DFT results

TiNbGe2Si2 [C2], (100) surface, 6.4 Å film by MACE-MPA-0 (machine-learned potential) => surface energy 1.66 J/m²
Mn3Sn [P63/mmc], (0001) surface, 6.4 Å film by MACE-MPA-0 (machine-learned potential) => surface energy 1.22 J/m²
Ti5VC6 (010) surface [C2/m, monoclinic], 13.6 Å film by DFT (PBE) (remark: doubtful: it includes the strain energy of another functional's geometry) => surface energy 3.63 J/m²
Pd2GeSi (100) surface [Pmn21, orthorhombic], 6.9 Å film by DFT (PBE) => surface energy 1.14 J/m²
Heusler LiPd2Ge (110) surface [Fm-3m, cubic], 8.5 Å film by PET-MAD-S 1.6 (machine-learned potential) => surface energy 0.90 J/m²
TiNbB2 (010) surface [Amm2, orthorhombic], 8.2 Å film by MACE-MPA-0 (machine-learned potential) => surface energy 3.14 J/m²
BaScO2I [Cmcm], (100) surface, 6.0 Å film by r2SCAN+D3(BJ)-ATM (remark: doubtful: it includes the strain energy of another functional's geometry) => surface energy 1.01 J/m²
YScInN3 (110) surface [I4mm, tetragonal], 9.4 Å film by DFT (PBEsol) => surface energy 0.97 J/m²
Au3In2Ga4 (0001) surface [P-3m1, trigonal], 10.8 Å film by PBE+D3(BJ) (remark: doubtful: it includes the strain energy of another functional's geometry) => surface energy 0.83 J/m²
BaGeF6 (11-20) surface [R-3m, rhombohedral], 11.2 Å film by PBE+D3 => surface energy 0.36 J/m²
Ge2SiC (11-20) surface [P3m1, trigonal], 5.2 Å film by PET-MAD-S 1.6 (machine-learned potential) => surface energy 0.88 J/m²
TiGaSb (100) surface [Fdd2, orthorhombic], 6.7 Å film by DFT-LDA (remark: doubtful: it includes the strain energy of another functional's geometry) => surface energy 1.48 J/m²